Simulation summary

MnIn18Ga17As35Se (Pm) by r2SCAN+rVV10 -> E_form -0.39 eV atom⁻¹
TiTa4N5 (R-3m), (01-18) surface by r2SCAN meta-GGA -> surface energy 2.48 J/m2
Bi2SeS2 (No. 11) by r2SCAN+D4 -> mean atomic volume 29.2 Å^3/atom
Hg36O35(O3) (P1) by the study of doping limits (r2SCAN+rVV10, against HSE06's band edges) -> VBM-referenced Fermi energy at the hole-doping limit 1.54 eV, E_CBM − E_pin for n-type doping 1.11 eV, minimum of the electron and hole doping limits 1.11 eV
LiMnSe2 (No. 122) by r2SCAN meta-GGA -> density ρ 3.83 g/cm3, E_hull (compound itself excluded from the hull) 117 meV/atom, cohesive energy Ec 3.37 eV atom⁻¹, density of states at the Fermi level 0.37 per eV per atom
CuIrTe2(201) surface (No. 58) by r2SCAN+rVV10 -> WF 4.79 eV
aluminum iodate (Al(IO3)3) (No. 173) by r2SCAN meta-GGA -> magnetic moment 0.00 μB per atom
Cu2SiSe3 (No. 9) by r2SCAN meta-GGA -> shear modulus G 31 GPa, Young's modulus 81 GPa
Na5TlC12(BH4)2 (No. 11) by r2SCAN+rVV10 -> Wulff-averaged surface energy 0.43 J/m2, Wulff area ratio A_{hkl}/A_total for the dominant form 77 %, equilibrium morphology flatness 7.48, formation energy at a particle size of 5 nm -0.090 eV atom⁻¹
ordered CuAlSe0.5S1.5(11-1) surface (No. 5) by r2SCAN meta-GGA -> surface energy 0.59 J/m2
MnFe6Co4Al (No. 51) by r2SCAN meta-GGA -> E_form -0.21 eV atom⁻¹
CdZn3Sn4N8 (C2) by HSE06 hybrid DFT -> calculated band gap 0.91 eV